Simulation summary

formula	symmetry	system	functional	mean atomic volume [Å³/atom]
Fe4Pd3Ni	I4/mmm	-	EAM (force field)	12.9
LiNaO₂Zn	P3m1	-3.6% strain applied along the [0001] axis	r²SCAN	10.5
Al₅Ni₄Pt	P4/m	under biaxial strain of -1% in the (001) plane	r²SCAN	12.2
Al₂Co₃	P4/mmm	-	SevenNet-0 (machine-learned potential)	11.6